herzenbergite (SnS)
functional: r2SCAN+rVV10
me*: 0.20 m_e
expt.: electron mass = 0.45 m_e (density-of-states, approximate)

Bi2CrO6 [Aea2]
functional: r2SCAN
me*: 1.30 m_e

VRbCs₂O₄ [P2₁/m, #11]
functional: r2SCAN
me*: 2.20 m_e

WMg₂CuO₆ [P2₁/c, #14]
functional: r2SCAN
me*: 4.40 m_e

Ti₂Mn₃Li₃O₁₀ [P-1, #2]
functional: r2SCAN+U
me*: 14.00 m_e

Hf₂CaTeO₈ [Cmmm, #65]
functional: r2SCAN
me*: 0.73 m_e

C₃H₁₁MnNO₈P₂ [P-1, #2]
functional: r2SCAN+U+rVV10
me*: 1.00 m_e

SrYAgS3 [Pnma]
functional: r2SCAN
me*: 0.85 m_e

ordered GeTe₀.₈Se₀.₂ [I4/mmm, #139]
functional: HSE06 + spin-orbit coupling
me*: 0.14 m_e

La2GeRuO8 [C2]
functional: r2SCAN
me*: 3.60 m_e

Pm₂PrLi₃Te₆ [C2/m, #12]
functional: r2SCAN+rVV10
me*: 0.38 m_e

SnCdCu₂Se₃S [Cm, #8]
functional: HSE06 + spin-orbit coupling
me*: 0.11 m_e

K3Tl3CrBr8 [C2/m]
functional: r2SCAN+U+rVV10
me*: 4.10 m_e

BaLi₂PH [Cmcm, #63]
functional: r2SCAN
me*: 0.48 m_e

NpTl₃Sb₂Te₆ [C2/m, #12]
functional: r2SCAN+rVV10
me*: 0.21 m_e

BiAgSrSe₃ [P2₁/m, #11]
functional: r2SCAN+rVV10
me*: 0.30 m_e